First-principles data

compound & symmetry & functional & result & experiment \\
\hline
Co2 P1 & #62 & r2SCAN & density 7.78 g/cm³; energy above competing phases 56 meV/atom; cohesive energy 4.68 eV/atom; states at Fermi level 0.33 per eV per atom & density = 7.4 g/cm³ (pycnometry) \\
Sr3C6Se2Cl2 & P-3m1 & r²SCAN+rVV10 & bulk modulus 55 GPa & - \\
Rb2 Sc1 Sm1 Te4 & #166 & r²SCAN+rVV10 & density 5.06 g/cm³; energy above competing phases 11 meV/atom & - \\
BaAu(CN)3 & P21/m & r2SCAN & magnetic moment 0.00 μB/atom & - \\